{"compound": "fifth intermediate in the aqueous cleavage of the Si-N bond of Si(NH2)2F-N(SiH3)2 (a cluster model of silicon nitride) by water (helped by NH3)", "system": "3 further explicit waters, etchant at 1 mol/L, associative path; at this point: adduct", "method": "ωB97M-V/SMD//B3LYP-D4", "Wiberg bond index of the Si–N bond to the leaving group": 0.59, "intrinsic atomic orbital (IAO) charge on the Si center [e]": 1.79, "IAO charge q(N) of the leaving atom [e]": -1.32}
{"compound": "reaction Mo(CH2CHCH2)Cp(CO)2* → Mo(CH2CCH2)Cp(CO)2* + H* on Mo(321)", "method": "harmonic transition-state theory on RPBE//rev-vdW-DF2", "remark": "an adsorbate's ring lies on the surface, and has nearly left its metal; the barrier may be too low, as DFT didn't follow the whole path; the barrier may be far too high, as the path may not begin at the reactant's lowest pose", "200 °C forward rate constant, log10(k/s⁻¹)": 12.5, "300 °C forward rate constant, log10(k/s⁻¹)": 12.6, "400 °C forward rate constant, log10(k/s⁻¹)": 12.7}
{"compound": "Ga2O3 in the amorphous state", "system": "O atom (bonded to 3 Ga at 1.87 to 1.88 Å), defect-free, quenched sample 8", "method": "LAK on r2SCAN geometries", "remark": "such values missed their lab check; a learned potential made the glass", "C_Q (e²qQ/h) of ¹⁷O [MHz]": 5.02}
{"compound": "Ti5Si3", "space_group": "P63/mcm, No. 193", "system": "interstitial Ge diffusion", "method": "r2SCAN", "magnetic moment of Ge at the transition state [μ_B]": 0, "defect relaxation volume in the saddle-point configuration [Å3]": 19.0, "minimum Ge-Ti distance at the transition state [Å]": 2.33, "minimum Ge-Si distance at the transition state [Å]": 2.94}
{"compound": "single H substituting for one O in amorphous In–Ti oxide of composition In:Ti = 5:1", "system": "mean over sites", "method": "HSE06", "remark": "a learned potential made the glass; not checked against measurements; in r2SCAN it would probably ionise first at some sites", "smallest single-jump barrier for metal-bonded H to form a hydroxyl group, charge state +1 [eV]": 1.13, "min. hopping barrier (single hop), H moving among metals, charge state +1 [eV]": 1.37}
{"compound": "InSb (F-43m) with Si on 6.25% of the In sites (9.0×10²⁰ cm⁻³)", "system": "periodic array of neutral dopants, at the undoped r2SCAN+rVV10 lattice, no spin-orbit coupling", "method": "LAK on r2SCAN geometries", "remark": "not checked against measurements", "height of the Fermi level above the conduction band bottom for rigid-band doping of the pure crystal to the same free-electron density [eV]": 0.999, "electronic density of states at EF from the undoped band structure, rigidly filled with the same number of conduction electrons [per eV per cm³]": 4.1e+21}
{"compound": "monoclinic (P21/c) Hf0.75Zr0.25O2 with Si on 6.25% of the cation sites", "system": "stress-free, one quasi-random Hf23Zr7Si2O64 cell", "method": "r2SCAN+rVV10", "CN_eff(O)": 3.1, "mean bond length of oxygen atoms [Å]": 2.074}
{"compound": "Si–Ge bond cleavage in Si(GeH3)3-GeH3 (SiGe cluster model) by HF2⁻ and NH4⁺ in aqueous solution", "system": "3 further explicit waters, etchant at 1 mol/L, its parts already together, an alternative to the lowest path found, associative path", "method": "ωB97M-V/C-PCM//B3LYP-D4", "remark": "this method missed its lab check; ωB97M-V's barriers for Ge and SiGe are far above those from measured etch rates", "overall free-energy barrier ΔG‡ (25 °C, largest climb from the reactants or any earlier minimum) [kJ/mol]": 122.4}
{"compound": "reactant complex of the gas-phase abstraction ScCp2Cl + SiCl3 → ScCp2 + SiCl4", "system": "doublet", "method": "ωB97X-D3(BJ)", "r_Sc–Cl (bond cleaved in the reaction) [Å]": 2.51, "Sc-Cl Mayer bond order (bond broken by the reaction)": 0.65, "Si-Cl internuclear distance for the bond formed in going from reactants to products [Å]": 2.52, "bond order (Mayer) of the Si–Cl bond formed on going from reactants to products": 0.47}
{"compound": "Cl/Si(100) at a coverage of 10.2 atoms/nm² (starting from the clean p(2×2) buckled-dimer surface)", "system": "one impact of a neutral 25 eV Xe atom, incident along the normal, aimed at a point 0.1 Å from the highest Si atom, on a line that passes 1.85 Å from Cl 1.0 Å above the top and 0.10 Å from Si at the top, slab at 0 K, at the moment of the greatest force on the projectile", "method": "r2SCAN+rVV10 on r2SCAN geometries", "remark": "not checked against measurements; one trajectory, not a mean", "relative potential energy (reference: substrate at rest, projectile far from the surface) [eV]": 9.75}
{"compound": "HfSiO4", "space_group": "I41/amd, No. 141", "system": "La_Hf–Al_Si complex, charge -1, spin 1/2, about C1 symmetry, nucleus: O with 1 Si at 1.64 Å and 2 Hf at 2.13 to 2.27 Å, 2.59 Å from the atom with the most spin", "method": "PBEsol on HSE06 geometries", "¹⁷O isotropic hyperfine coupling constant [MHz]": -10.3, "¹⁷O anisotropic hfi parameter (A∥ − a)/2 [MHz]": -4.37, "¹⁷O NQCC [MHz]": 3.04, "local spin population from Voronoi analysis [electrons]": 0.026}
{"compound": "reaction SiH4* + I* -> SiH3* + HI* on silicon-terminated Mo3Si(110) precovered with 5.9 I/nm²", "system": "1.35 nm² cell", "method": "harmonic transition-state theory on RPBE//rev-vdW-DF2", "lg(kf/s⁻¹) at 200 °C, site-normalised, unit coverages": -7.3, "lg(kf/s⁻¹) at 300 °C, site-normalised, unit coverages": -4.3, "lg(kf/s⁻¹) at 400 °C, site-normalised, unit coverages": -2.2}